{"formula": "interstitial H in amorphous In-Ga-Zn-O with an In:Ga:Zn atomic ratio of 2:1:1", "case": "model 1 (171 atoms/cell), Fermi level at EC, reservoir ½H2", "xc": "HSE06 (relaxed in HSE06)", "remark": "a learned potential made the glass; not checked against measurements", "site-minimum formation energy, charge +1 [eV]": -1.05, "E_form at the most stable site (q = -1, hydride only for q = -1) [eV]": 0.72}